compound & system & theory & remark & emission bandwidth at 0 K for electron capture by a center of charge +1 [eV] \\
\hline
4H-silicon carbide & vanadium-on-Si substitution next to a Sc-on-Si substitution, on two quasi-cubic Si lattice sites, total spin moment 1 μB in the +1 charge state and 0 μB in the 0 charge state, a metastable rather than ground state in the 0 charge state & HSE06 & such values missed their lab check & 0.41 \\